First-principles data

Task: estimate the rev-vdW-DF2 result for the reaction IrH(CO)* → Ir(CO)* + H* on Ir(111).
Answer: Ir-H bond length in the transition state (breaking bond) 2.94 Å, ν_imag of the transition state (magnitude, slab frozen) 379 cm⁻¹, net Bader charge of the adsorbate at the transition state -0.06 e and zero-point energy correction to the forward activation energy -0.07 eV